Calculated properties

## AlCoCu [Pmmm, No. 47], constrained to the CuRhAl lattice
GGA-PBE results
density of states N(E) averaged over approximately E$_{F}$ ± 0.2 eV: 0.666 states/eV per atom
Fermi-surface average of v$_{F}$: 4.231 10⁵ m/s
largest atomic spin magnetic moment: 0.000 μ_B
spin polarization near the Fermi level: -28.71 %